Computed values

When ferrous chromate in Cmmm is calculated with r²SCAN+U, the shear modulus is 101 GPa and the Young's modulus is 261 GPa.
We ran r2SCAN meta-GGA on LuN$_{2}$Ta in P6$_{3}$/mmc and found that its shear modulus is 196 GPa and its Young's modulus is 474 GPa.
When MoO3 in P-1 (no spin) is calculated with r²SCAN+rVV10, the shear modulus is 38 GPa and the Young's modulus is 91.9 GPa.
We ran r2SCAN meta-GGA on ScZrPd2 in Fm-3m and found that its shear modulus is 29 GPa and its Young's modulus is 81 GPa.
When PrSbTeTh in F$\bar{4}$3m (non-spin-polarized) is calculated with r²SCAN+rVV10, the shear modulus is 36.3 GPa and the Young's modulus is 94.4 GPa.
We ran r²SCAN+rVV10 on Tl4SnTe3 in R-3m and found that its shear modulus is 16 GPa and its Young's modulus is 40 GPa.
When ZrNiH in Cmcm is calculated with DFT (PBE), the shear modulus is 38 GPa and the Young's modulus is 104 GPa.
When β-platinic oxide is calculated with r2SCAN meta-GGA, the shear modulus is 99 GPa and the Young's modulus is 261 GPa.
We ran r²SCAN+rVV10 on Ca$_{2}$OSb$_{2}$Yb$_{2}$ in I4/mmm and found that its shear modulus is 39.7 GPa and its Young's modulus is 97.2 GPa.
When dipotassium sulfite in P$\bar{3}$m1 is calculated with r²SCAN+rVV10, the shear modulus is 12 GPa and the Young's modulus is 33 GPa.
We ran r2SCAN meta-GGA on CuS$_{3}$Ta in Pnma (non-spin-polarized) and found that its shear modulus is 28 GPa and its Young's modulus is 71 GPa.
We ran r2SCAN meta-GGA on sodium triborate in P1 and found that its shear modulus is 27 GPa and its Young's modulus is 69 GPa.
We ran r2SCAN meta-GGA on KRh$_{2}$Sb$_{2}$ in I4/mmm (non-spin-polarized) and found that its shear modulus is 23 GPa and its Young's modulus is 59 GPa.
When F$_{5}$KSn in P4/mmm is calculated with r²SCAN+rVV10, the shear modulus is 14 GPa and the Young's modulus is 38 GPa.
We ran r2SCAN meta-GGA on CuNi$_{2}$Zr in Pmmn and found that its shear modulus is 54 GPa and its Young's modulus is 148 GPa.
When Mg$_{2}$N$_{5}$Ti$_{3}$ in P$\bar{1}$ is calculated with r2SCAN meta-GGA, the shear modulus is 184 GPa and the Young's modulus is 437 GPa.